DD-RSH-CAM gives hafnium-site lead in monoclinic HfO2 [P2_1/c, #14] an ε(0/−2) − E_v of 3.75 eV and an E_c − ε(0/−2) of 3.12 eV.
r2SCAN with HSE06 band edges predicts that an oxygen monovacancy in alpha-ZrW2O8 (site 4a at 0.48 0.48 0.48) (remark: further charges may be stable) has an ε(+2/+1) − E_v of 3.32 eV and an E_c − ε(+2/+1) of 1.86 eV.
r2SCAN with HSE06 band edges predicts that zinc-site lithium in chalcopyrite ZnSiAs2 has an ε(0/−1) − E_v of 0.03 eV and an E_c − ε(0/−1) of 1.74 eV.
DFT-HSE06 predicts that interstitial Ca in Ca2(Se2O5)(SeO3) [P-1] (remark: further charges may be stable) has an ε(+2/+1) − E_v of 2.20 eV, an E_c − ε(+2/+1) of 2.73 eV, an ε(+1/0) − E_v of 2.84 eV and an E_c − ε(+1/0) of 2.09 eV.
DFT-HSE06 predicts that gallium-site silicon in chalcopyrite AgGaS2 has an ε(+1/0) − E_v of 2.25 eV and an E_c − ε(+1/0) of 0.03 eV.
r2SCAN+rVV10 with HSE06 band edges gives F on S's site in CdZn4Te4S [Imm2] an ε(+1/−1) − E_v of 1.13 eV and an E_c − ε(+1/−1) of 0.88 eV.
r2SCAN with HSE06 band edges predicts that an oxygen monovacancy in moskvinite-(Y) (KNa2YSi6O15) (site 8h at 0 0.12 0.41) (remark: further charges may be stable) has an ε(+2/0) − E_v of 3.41 eV and an E_c − ε(+2/0) of 3.30 eV.
DFT-HSE06 gives interstitial gold in rocksalt MgO (remark: further charges may be stable) an ε(0/−1) − E_v of 5.42 eV and an E_c − ε(0/−1) of 1.13 eV.
r2SCAN+rVV10 with HSE06 band edges predicts that calcium-site lithium in ordered Sr0.25Ca0.75Te [Cmmm, #65] (site 4f at 0.25 0.25 0.5) (remark: further charges may be stable) has an ε(0/−1) − E_v of 0.07 eV and an E_c − ε(0/−1) of 2.24 eV.
r2SCAN with HSE06 band edges predicts that antisite zinc on the arsenic sublattice in nowackiite (Cu6Zn3As4S12) (site 9b at 0.16 0.12 1.0) has an ε(0/−1) − E_v of 0.07 eV and an E_c − ε(0/−1) of 1.57 eV.
DFT-HSE06 predicts that antisite germanium on the copper sublattice in monoclinic Cu2GeS3 [Cc, #9] (site 4a at 0.0 0.25 0.5) (remark: further charges may be stable) has an ε(+1/0) − E_v of 1.18 eV and an E_c − ε(+1/0) of 0.02 eV.
DFT-HSE06 gives antisite carbon on the sulfur sublattice in Al2CS [P-4m2, #115] an ε(0/−1) − E_v of 0.46 eV and an E_c − ε(0/−1) of 0.73 eV.
r2SCAN with HSE06 band edges predicts that Zn on Ge's site in LiNbO3-type ZnGeO3 [R3c] (remark: further charges may be stable) has an ε(−1/−2) − E_v of 1.36 eV and an E_c − ε(−1/−2) of 2.32 eV.
r2SCAN+rVV10 with HSE06 band edges gives interstitial hydrogen in sodium samarium selenide (NaSmSe2) [R-3m, #166] (remark: 4f levels left out) an ε(+1/−1) − E_v of 1.41 eV and an E_c − ε(+1/−1) of 1.13 eV.
DD-RSH-CAM gives interstitial Sc in Sc6TeO12 [R-3] an ε(+3/+1) − E_v of 4.32 eV and an E_c − ε(+3/+1) of 2.36 eV.
DFT-HSE06 predicts that the oxygen self-interstitial in rutile SnO2 has an ε(+2/+1) − E_v of 0.38 eV, an E_c − ε(+2/+1) of 2.46 eV, an ε(+1/0) − E_v of 0.74 eV and an E_c − ε(+1/0) of 2.10 eV.
DFT-r2SCAN predicts that oxygen-site nitrogen in hexagonal La2O3 [P-3m1, #164] (remark: the host may rearrange around N_O(+2)) has an ε(+2/0) − E_v of 1.10 eV.
DFT-HSE06 predicts that tin-site indium in titanium tin oxide (TiSn2O4) [P4_2/mbc, #135] has an ε(+1/0) − E_v of 0.82 eV, an E_c − ε(+1/0) of 1.14 eV, an ε(0/−1) − E_v of 0.86 eV and an E_c − ε(0/−1) of 1.10 eV.
r2SCAN+rVV10 with HSE06 band edges predicts that Sb on Al's site in Ga2AlSb3 [I-4m2] has an ε(+2/+1) − E_v of 0.33 eV, an E_c − ε(+2/+1) of 0.85 eV, an ε(+1/0) − E_v of 0.75 eV and an E_c − ε(+1/0) of 0.43 eV.
DFT-r2SCAN predicts that silicon-site boron paired with carbon-site oxygen in 4H-SiC has an ε(+1/0) − E_v of 2.40 eV.
r2SCAN with HSE06 band edges predicts that O vacancy in yavapaiite-type BaGe(PO4)2 [C2/m] (site 4i at 0.32 0 0.88) (remark: further charges may be stable) has an ε(+2/0) − E_v of 2.70 eV and an E_c − ε(+2/0) of 3.84 eV.
DFT-HSE06 predicts that aluminum-site tungsten in wurtzite AlN [P6_3mc, #186] (remark: further charges may be stable) has an ε(+3/+2) − E_v of 1.58 eV, an E_c − ε(+3/+2) of 4.02 eV, an ε(+2/+1) − E_v of 2.18 eV, an E_c − ε(+2/+1) of 3.42 eV, an ε(+1/0) − E_v of 4.03 eV and an E_c − ε(+1/0) of 1.57 eV.
r2SCAN with HSE06 band edges gives Y vacancy in Y4Hf3O12 [P-1] (site 2i at 0.11 0.13 0.4) an ε(+1/0) − E_v of 1.19 eV, an E_c − ε(+1/0) of 4.93 eV, an ε(−2/−3) − E_v of 1.87 eV and an E_c − ε(−2/−3) of 4.25 eV.
DFT-HSE06 gives an arsenic monovacancy in rooseveltite (BiAsO4) an ε(−1/−5) − E_v of 2.43 eV and an E_c − ε(−1/−5) of 2.39 eV.